formula, space group, case, method, remark, result, experimental value
V-phase AlSc₂Si₂, -, spin-orbit: if heavy, "phonons alone in r2SCAN, at 300 K", -, "phonon-limited resistivity at 300 K 27.04 μΩ cm; mean free path of electrons at 300 K in r2SCAN, with any correction for spin-orbit coupling 9.0 nm", -
Cu₂MgSn, "P6₃/mmc, #194", spin-orbit: if heavy, "the Boltzmann equation for a metal (on r2SCAN's electron-phonon coupling, with PBEsol's spin-orbit correction)", -, "phonon-limited resistivity at 300 K 12.72 μΩ cm; phonon-limited resistivity at 300 K along the best direction in r2SCAN, with any correction for spin-orbit coupling 9.52 μΩ cm; ratio of the highest to the lowest resistivity by direction in r2SCAN, with any correction for spin-orbit coupling 1.61; mean free path of electrons at 300 K in r2SCAN, with any correction for spin-orbit coupling 17.1 nm; Drude lifetime of the electrons at 300 K in r2SCAN, with any correction for spin-orbit coupling 14.9 fs; resistivity at 300 K of a square wire 8 nm wide in r2SCAN, with any correction for spin-orbit coupling 25.5 μΩ cm", -
manganese bismuth, "P6₃/mmc, #194", -, "phonons alone in PBEsol, with the spins held in order, at 300 K", relaxed again to a c axis 7% shorter than its try's, phonon-limited resistivity at 300 K 36.70 μΩ cm; phonon-limited mean free path of electrons at 300 K 4.3 nm, "MnBi (low-temperature phase, NiAs type, P63/mmc): resistivity 55 μΩ cm (single crystal, 298 K)"
Sb₇Sc₈Te, "Fm3̄m, #225", spin-orbit: if heavy, "the Boltzmann equation for a metal (on r2SCAN's electron-phonon coupling, with PBEsol's spin-orbit correction)", -, "phonon-limited resistivity at 300 K 20.16 μΩ cm; phonon-limited resistivity at 300 K along the best direction in r2SCAN, with any correction for spin-orbit coupling 20.16 μΩ cm; ratio of the highest to the lowest resistivity by direction in r2SCAN, with any correction for spin-orbit coupling 1.00; mean free path of electrons at 300 K in r2SCAN, with any correction for spin-orbit coupling 18.3 nm; Drude lifetime of the electrons at 300 K in r2SCAN, with any correction for spin-orbit coupling 29.3 fs; resistivity at 300 K of a square wire 8 nm wide in r2SCAN, with any correction for spin-orbit coupling 45.8 μΩ cm", -